Simulation summary

rhombohedral silver orthoborate (Ag₃BO₃) [R3̄c], (0001)-plane biaxial strain: +1.5% by DFT-PBE (remark: doubtful) -> directionally averaged hole effective mass (harmonic mean) 2.790 m_0
trigonal ordered ZnS₀.₅Se₀.₅ [P3m1], (0001)-plane biaxial strain: +1.5% by DFT (LDA) -> directionally averaged hole effective mass (harmonic mean) 0.312 m_0, energy difference ΔE with respect to the unstrained lattice 3.953 meV/atom, mean in-plane stress σ∥ (positive = tensile) 2.220 GPa